compound & symmetry & functional & remark & energy relative to the fluorite structure [meV/atom] \\
\hline
tetragonal titanium hydride (TiH$_2$) & P4$_2$/mnm, No. 136 & PET-OMAD-S (machine-learned potential) & doubtful: it relaxed to a cell whose proportions differ from the given one's by over 8% & 239.9 \\